Computed values

[GGA-PBEsol] Heusler Co₂MnGa [Fm3̄m, cubic], neutral missing Mn atom, cell size N_atoms = 32: mean outward relaxation of the nearest neighbours around the defect = 0.003 angstrom, maximum atomic displacement in the host lattice = 0.021 angstrom
[GGA-PBEsol] Na4TcO5 [I4], neutral Na vacancy, 30-atom cell, from the pure elements: ΔE_f = 1.40 eV
[r²SCAN] Ba₅Zn₄Ga(101) surface [P4/mmm, tetragonal], slab thickness = 11.7 Å (remark: doubtful): DOS within ~0.2 eV of E_F = 0.869 states/eV per atom
[MACE-MPA-0 (machine-learned potential)] Ca2Hf3O8 [C2/m], (110) surface, 16.4 Å film: surface formation energy = 1.03 J/m2
[TM] Sr₅S₄Se(100) surface [C2/m, monoclinic], slab thickness = 6.1 Å: electron affinity χ = 2.94 eV
[HSE] Nb₃V₂C₂N₃ [P3m1, trigonal], neutral vanadium-on-Nb antisite defect (site 3 of 3), pure-element reservoirs, 40-atom supercell (remark: doubtful: it includes the strain energy of another functional's geometry): ΔE_f = 0.39 eV
[LDA] In₃AlGa₂As₃Sb₃ [P31m, trigonal]: computed bandgap energy = 0.00 eV
[r²SCAN] Ra₂PdO₃ [Immm, orthorhombic]: lattice parameter a = 4.001 angstrom, b-axis length = 4.155 angstrom, c-axis lattice parameter = 13.62 angstrom, mass per unit volume = 8.896 g/cm^3, average distance from each atom to its closest neighbor = 2.303 angstrom, shortest interatomic distance d_min = 2.064 angstrom